Calculated properties

compound; symmetry; case; theory; remark; result; lab value
aluminum tantalate (AlTaO4); F-43m, cubic; in the AlVO4 lattice; DFT-HSE06; -; calculated direct band gap 6.581 eV; -
Sc4TiNbIn6; I4/mmm, tetragonal; -; PBEsol+DMFT; -; "max. long-lived d moment (PM state) 0.232 Bohr magnetons; maximum instantaneous local moment of a d shell 1.750 Bohr magnetons; quasiparticle mass renormalization 1.045"; -
FeSnF6; R-3, rhombohedral; -; MS-PBEl; -; net magnetization 0.5 μ_B/atom; -
SrAl; R-3m, rhombohedral; -; DFT-r2SCAN; -; "unit-cell edge length a 4.505 Å; lattice parameter c 25.39 Å; mass per unit volume 2.559 g/cm³; nearest-neighbor distance averaged over all atoms 3.026 Å"; SrAl (phase not stated): density = 2.782 g/cm³ (X-ray density)
A15 Nb3Au; -; -; BEEF-vdW; -; near-Fermi-level density of states (DOS, window half-width ≈ 0.4 eV) 1.202 states/eV per atom; -
TiNb2TaC4; Pmmm; -; DFT-PBEsol; -; bulk modulus B_0 313 GPa; -
HfZrTiS6; P3m1; -; HSE06+D3(BJ); -; average volume per atom 20 Å³ per atom; -
HfTa2Mo; P4/mmm, tetragonal; in the TiTa2Mo lattice; DFT-PBEsol; -; "near-Fermi-level density of states (DOS, window half-width ≈ 0.2 eV) 1.196 states/eV per atom; mean Fermi speed 4.575 10⁵ m/s; polarization-averaged intraband plasma energy 7.109 eV; ω_p (basal plane) 7.482 eV; Drude plasma energy ħω_p along the c axis 6.295 eV; ⟨ρλ⟩ (orientational average) 5.487 10⁻¹⁶ Ω m²"; -
CoRh; Amm2, orthorhombic; -; DFT-PBEsol; -; "spin polarisation near the Fermi level 14.26 %; modulus of rigidity (Hill average) 108.9 GPa; Young's modulus (Voigt–Reuss–Hill average) 283.9 GPa; ν_H 0.304; longitudinal sound velocity v_l (polycrystalline) 5.911 km/s; S-wave velocity of the polycrystalline material 3.138 km/s"; -
SrThF6; R-3, rhombohedral; -; PET-MAD-S 1.6 (machine-learned potential); -; "modulus of rigidity (Hill average) 8.31 GPa; Young's modulus (Voigt–Reuss–Hill average) 22.92 GPa; single-crystal elastic constant C11 44.39 GPa; single-crystal elastic constant C12 19.06 GPa; single-crystal elastic constant C13 30.55 GPa; single-crystal elastic constant C33 38.86 GPa"; -
KInMoWO8; P3m1, trigonal; -; HSE06+BSE; -; "lowest direct exciton binding energy 2.526 eV; optical gap (lowest bright exciton) 3.924 eV; refractive index at 589 nm including excitonic effects 1.833"; -
MgZrPdCu; F-43m, cubic; -; PET-OMat-S (machine-learned potential); -; formation energy from the elements -0.4 eV/atom; -
TaMo5Ir2; P-4m2; -; DFT-PBEsol; -; bulk modulus B_0 296 GPa; -
WV2S2Se4; Cm, monoclinic; in the WMo2S2Se4 lattice; rVV10; -; "near-Fermi-level density of states (DOS, window half-width ≈ 0.2 eV) 0.419 states/eV per atom; spin polarisation near the Fermi level 10.53 %; largest single-site spin moment (m_max) 0.808 Bohr magnetons"; -
gahnite (zinc aluminate); -; -; r2SCAN+D3(BJ)-ATM; -; "frequency of the lowest Γ-point optical mode (negative values denote imaginary frequencies) 194.5 cm-1; one-third of the trace of the high-frequency dielectric tensor 3.217; directionally averaged long-wavelength refractive index 1.794; birefringence (n_e − n_o) 0.000"; refractive index = 1.782 (spinel, at 589 nm)
Ga2AlN2As; P3m1, trigonal; in the Ga2AlN2P lattice; DFT-HSE06; -; calculated band-gap energy 0.0 eV; -
Sr2OTe; P4/nmm, tetragonal; -; PET-OMAD-S (machine-learned potential); -; "single-crystal elastic constant C44 16.58 GPa; ν_H 0.329"; -
Co7Au; Fm-3m; -; r2SCAN+rVV10; -; average volume per atom 12 Å³ per atom; -
TiSeTe; F-43m; -; PET-OMAD-S (machine-learned potential); -; "modulus of rigidity (Hill average) 16.87 GPa; Young's modulus (Voigt–Reuss–Hill average) 45.07 GPa; single-crystal elastic constant C11 66.72 GPa; single-crystal elastic constant C12 35.15 GPa; single-crystal elastic constant C44 17.64 GPa; ν_H 0.336"; -
Bi2Sb4O8S; P-1, triclinic; -; DFT-PBEsol; -; formation energy from the elements -1.2 eV/atom; -
CsKLi2Sn2S4; Cm, monoclinic; -; DFT-PBEsol; doubtful: the cell and its end members may not have kept one structure; KLiSnS2–CsLiSnS2 mixing energy (C2/m endmembers as reference) 9.273 meV per atom; -
sodium bismuth fluoride (NaBiF4); P4/mmm, tetragonal; -; DFT (LDA); -; average volume per atom 14 Å³ per atom; -
HfOsIrAl; F-43m; -; DFT-PBEsol; -; bulk modulus B_0 248 GPa; -
silver sulfide (Ag2S); Cmcm, orthorhombic; -; DFT-HSE06; doubtful: it relaxed to a cell whose proportions differ from the given one's by over 8%; calculated band-gap energy 1.9 eV; Ag2S (P21/c): band gap = 1.1 eV
TaV3Ge2C2; P3m1; -; DFT-HSE06; -; calculated band-gap energy 0.0 eV; -
α-tetraphosphorus pentasulfide; -; -; PET-OMAD-S+D3(BJ) (machine-learned potential); -; formation energy from the elements -0.2 eV/atom; formation enthalpy = -72.8 kcal/mol (298 K)
Rb4Li4Te3Se; I4mm, tetragonal; -; mBEEF; -; average volume per atom 31 Å³ per atom; -
HgZn3SeTe3; R3m; at 3 GPa; PET-MAD-S 1.6 (machine-learned potential); -; average volume per atom 27 Å³ per atom; -
wurtzite gallium nitride; -; +2% equibiaxial strain in (11-20); DFT-PBEsol; -; "E_strained − E_unstrained 10.79 meV per atom; average in-plane stress (tensile positive) 7.482 GPa"; -
CdMgSSe; P-4m2, tetragonal; -; rev-vdW-DF2; -; average electron effective mass 0.16 mₑ; -
Cu8Co; I4/mmm; -; PET-OMat-S (machine-learned potential); -; "modulus of rigidity (Hill average) 52.87 GPa; Young's modulus (Voigt–Reuss–Hill average) 141.6 GPa; single-crystal elastic constant C11 235.1 GPa; single-crystal elastic constant C12 76.16 GPa; single-crystal elastic constant C13 129.2 GPa; single-crystal elastic constant C33 183.1 GPa"; -
ScTiInAl; I4/mmm, tetragonal; -; DFT-r2SCAN; -; formation energy from the elements -0.4 eV/atom; -